Computed values

- near-interface V_O in the nitrided-SiO2-on-Si(001) system, 4.0 Å from interface 1 in a-SiO2, coordinated by 2 Si: HSE06 (remark: one site in one model; this method missed its lab check) Fermi contact coupling of 29Si at the atom carrying the most spin, charge state +1 -1104.6 MHz